1. fluorite ThO$_2$, (111)-oriented surface, outermost layer O, subsurface Th, from the bulk band edges: r2SCAN meta-GGA valence band maximum below the vacuum level 6.3 eV
2. YSbF$_8$ in P2$_1$/m, (001)-oriented surface, outermost layer a half layer of F, subsurface a half layer of F and Sb, from the bulk band edges: r2SCAN meta-GGA valence band maximum below the vacuum level 10.1 eV
3. AgCdInS$_3$ in Cm, (010)-oriented surface, outermost layer AgCdInS$_3$, subsurface AgCdInS$_3$, from the bulk band edges: r²SCAN+rVV10 valence band maximum below the vacuum level 5.6 eV
4. Sr2YGaTe5 in Cmc21, (010) surface, ending in half a plane of Te over Te, from the bulk band edges: r²SCAN+rVV10 valence band maximum below the vacuum level 5.8 eV
5. Ta$_2$O$_5$ in C2/m, (311)-oriented surface, outermost layer a half layer of O, subsurface Ta, a half layer of O and O, from the bulk band edges: r2SCAN meta-GGA valence band maximum below the vacuum level 9.1 eV
6. Pb$_9$O$_4$Br$_{10}$ in P4/n, (001)-oriented surface, outermost layer Br (out of 5 Br), subsurface a half layer of Br, 4 Br (out of 5 Br) and 4 Pb, from the bulk band edges: r²SCAN+rVV10 valence band maximum below the vacuum level 6.9 eV
7. Ho(TeO3)Cl in Pnma, (001) surface, ending in Cl over O, from the bulk band edges: HSE06 hybrid DFT (remark: 4f levels left out) valence band maximum below the vacuum level 7.7 eV
8. SrS$_3$ in P$\bar{4}$2$_1$m, (101)-oriented surface, outermost layer S, subsurface Sr, from the bulk band edges: HSE06 hybrid DFT valence band maximum below the vacuum level 5.4 eV
9. MgCrO$_4$ in Cmcm, (112)-oriented surface, outermost layer O, subsurface O, from the bulk band edges: r2SCAN meta-GGA valence band maximum below the vacuum level 8.4 eV
10. orthorhombic VO(SO$_4$), (101)-oriented surface, outermost layer O, subsurface V, from the bulk band edges: HSE06 hybrid DFT valence band maximum below the vacuum level 9.0 eV
11. Be$_2$GeSiN$_4$ in I$\bar{4}$, (102)-oriented surface, outermost layer Be$_2$GeSiN$_4$, subsurface Be$_2$GeSiN$_4$, from the bulk band edges: HSE06 hybrid DFT valence band maximum below the vacuum level 7.3 eV
12. Si$_2$TeSe$_3$ in Cm, (40$\bar{1}$)-oriented surface, outermost layer Se, subsurface Te, from the bulk band edges: HSE06 hybrid DFT valence band maximum below the vacuum level 5.9 eV